DFT results

According to r2SCAN meta-GGA, HfAlC$_2$ (P4/mmm, no. 123) has an a of 3.198 Å, a cell length c of 4.453 Å, a crystal density of 8.369 g/cm³ and a mean distance to the closest neighbouring atom of 2.226 Å. At the DFT (PBEsol) level, MnHgCl2 (C2/m) (+2.4% biaxial strain in the (010) plane) (remark: doubtful) shows a calculated band-gap energy of 0.74 eV.